Mg4SnSiO8 in P3m1, no. 156, +0.5% [0001] uniaxial strain by DFT-PBEsol -> calculated E_gap 2.90 eV